Formula & Space group & Case & Functional & Result \\
\hline
Pd3In & Pmmn & - & r²SCAN & ρ 11.27 g/cm^3; average nearest-neighbour interatomic distance 2.783 angstrom; lattice parameter a 4.614 angstrom; unit-cell edge length b 5.811 angstrom; c lattice constant 4.772 angstrom; In-site bond length averaged over the 12 nearest neighbours 2.833 angstrom \\
MnPt$_{5}$ & Cmmm & +1% isotropic strain within the (010) plane & r²SCAN & min. optical phonon freq. at Γ (imag. as negative) 94.13 cm^-1 \\
AsSBr & P$\bar{1}$ & - & LDA & ΔH$_{f}$ -0.66 eV per atom \\
Cu$_{2}$Ga$_{2}$Se$_{3}$Te & C2 & [100]–[010] shear strain: +1.2% & DD-r²SCANH+SOC & calculated E$_{g}$ (direct) 1.137 eV \\